Simulation summary

LDA run on Ti2Pt2SiGe (P-4m2), substitutional Ir impurity at the Pt site, 1 in 8 (remark: doubtful) finished: net magnetic moment of the simulation cell (spin only) = 0.004 μB, highest spin moment of any atom = 0.000 μB
PBE run on cubic strontium dichloride(110), 12.2 Å film (remark: doubtful: it includes the strain energy of another functional's geometry) finished: surface formation energy = 0.3 J/m2
LDA run on B1 lutetium monoselenide(110), 9.8 Å film (remark: doubtful: it includes the strain energy of another functional's geometry) finished: surface formation energy = 1.1 J/m2
TPSS run on Pb3S2Se(10-10) (P-3m1), 11.0 Å film finished: theoretical E_g^dir = 0.873 eV
PBE run on HfWTe8(100) (P422), 13.2 Å film finished: average distance from each atom to its closest neighbor = 2.865 Å, slab thickness d between the centres of the outermost atoms = 10.70 Å, minimum nearest-neighbour distance = 2.830 Å
LDA run on TiTa3Al2C2 (P3m1) finished: electronic density of states near the Fermi level (within about 0.4 eV) = 0.336 states/eV per atom
PBE run on Cu2InAlO4(10-10) (P-3m1), 8.1 Å film finished: IP = 4.9 eV
PBE+D3(BJ) run on ZrPtS4 (P2/m) finished: volume = 20 Å³/atom